With r2SCAN meta-GGA, we obtain for orthorhombic lanthanum selenite (La2(SeO3)3) (Pnma, #62) an electron Fröhlich coupling constant of 5.67, a dimensionless Fröhlich hole–phonon coupling constant of 5.77 and an average ħω_LO of 45 meV. With r²SCAN+U and HSE06, we obtain for ZnCoGeO4 (P4122) an electronic contribution to the dielectric constant of 3.82, an ionic contribution to the dielectric constant of 6.30, a refractive index n of 1.95, a birefringence Δn of 0.002, a sub-bandgap reflectance of 0.104 and an αel of 8.40 Å³ per formula unit. Calculations on monoclinic Sr2ZnPN (P21/m, #11) with HSE06 + SOC yield a S (undoped, highest-σ direction, 900 K) of 688 uV/K, an intrinsic thermopower along the second most conductive direction at 900 K of -413 uV/K and an intrinsic Seebeck coefficient along the least conductive principal axis at 900 K of -338 uV/K. With r2SCAN meta-GGA, we obtain for B-type scandium oxide a linear strain along a (%) per 1% increase in volume of 0.45, an axial strain εb (%) at a volume strain of 1% of 0.29 and a percent expansion of the c axis for 1% volume expansion of 0.27. With r²SCAN + SOC, we obtain for negative charge carriers (e⁻) in monoclinic Ba3MoO6 (C2/m, #12) a Seebeck coefficient S at T = 600 K and doping concentration 1e+18 cm⁻³ of -643 uV/K, a Seebeck coefficient S at T = 600 K and doping concentration 1e+19 cm⁻³ of -446 uV/K, a Seebeck coefficient S at T = 600 K and doping concentration 1e+20 cm⁻³ of -261 uV/K and a Seebeck coefficient S at T = 600 K and doping concentration 1e+21 cm⁻³ of -113 uV/K. Calculations on orthorhombic Ba2SnSe3F2 (Pnma, #62) with r²SCAN and r²SCAN+rVV10 yield an ωLO,max of 319 cm-1. Calculations on CaAgSb (P63mc) with r²SCAN+rVV10 yield a vibrational Helmholtz energy A_vib at 50 K of 21 meV atom⁻¹, a vibrational Helmholtz energy A_vib at 100 K of 15 meV atom⁻¹, a vibrational Helmholtz energy A_vib at 200 K of -11 meV atom⁻¹, a vibrational Helmholtz energy A_vib at 298 K of -49 meV atom⁻¹, a vibrational Helmholtz energy A_vib at 600 K of -209 meV atom⁻¹ and a vibrational Helmholtz energy A_vib at 1000 K of -481 meV atom⁻¹. With r2SCAN meta-GGA, we obtain for orthorhombic NdNi2In (Pmma, #51) an a-axis resistivity at 300 K of 22 μΩ cm, a ρ (I ∥ b) at 300 K of 21 μΩ cm and a c-axis resistivity at 300 K of 35 μΩ cm. Calculations on electrons in CaAl2SiO6 (Cc) with r²SCAN + SOC yield a highest power factor normalised by the relaxation time at 300 K of 2.8 ×10¹⁰ W/(m K² s), a highest power factor normalised by the relaxation time at 600 K of 7.6 ×10¹⁰ W/(m K² s) and a highest power factor normalised by the relaxation time at 900 K of 14 ×10¹⁰ W/(m K² s). Calculations on rhombohedral CrNb3(PO4)6 (R3, #146) with r²SCAN+U yield a Cr phonon band center of 317 cm-1, a Nb phonon band center of 272 cm-1, a P phonon band center of 647 cm-1 and an O phonon band center of 511 cm-1. With r²SCAN+rVV10 and r²SCAN, we obtain for monoclinic MgAl2Te2Se2 (C2, #5) a wavenumber of the most intense infrared band of 295 cm-1, a maximum IR mode intensity of 447 km/mol, a summed IR intensity ΣI_IR of 2247 km/mol and an ωLO,max of 379 cm-1. With HSE06 + SOC, we obtain for negative charge carriers (e⁻) in tetragonal KSn2Cl5 (I4/mcm, #140) a highest power factor normalised by the relaxation time at 300 K of 15 ×10¹⁰ W/(m K² s), a highest power factor normalised by the relaxation time at 600 K of 34 ×10¹⁰ W/(m K² s) and a highest power factor normalised by the relaxation time at 900 K of 51 ×10¹⁰ W/(m K² s).